Calculated properties

r²SCAN run on LaZnSi in I-4m2, (100) surface, 8.5 Å film finished: average distance from each atom to its closest neighbor = 2.635 Å, separation of the film's two opposite outermost atomic planes = 6.598 Å, shortest interatomic distance = 2.329 Å
GGA-PBEsol run on Pd6Ge2Sb(10-10) surface in #189, 18.5 Å slab finished: theoretical band gap Eg = 0.00 eV
GGA-PBEsol run on TaNi2Al5 in #139 finished: c33 = 234.9 GPa, c44 = 110.4 GPa, ν (Hill average) = 0.247, vL (polycrystal) = 6.433 km/s, transverse elastic wave velocity in the polycrystal = 3.728 km/s, Debye temperature (elastic) = 514.9 K
HSE06 run on IrCu3 in #194 (remark: doubtful: it includes the strain energy of another functional's geometry) finished: formation energy from the elements = 0.20 eV atom⁻¹
vdW-DF-cx run on cubic BaSnO3 in Pm-3m, B substituting for Sn, 1 in 8 (remark: doubtful: it includes the strain energy of another functional's geometry) finished: substitutional energy = 1.40 eV
HSE06 run on PbS2 (lead(IV) sulfide) in #205 finished: formation energy from the elements = -0.32 eV atom⁻¹
GGA-PBEsol run on Li2NbVSe4 in #187 finished: Debye temperature (elastic) = 379.1 K
TM run on MoCr2 in #227, neutral vacancy on the molybdenum sublattice, supercell of 24 atoms finished: average DOS within approximately ±0.4 eV of the Fermi level = 1.083 states/eV per atom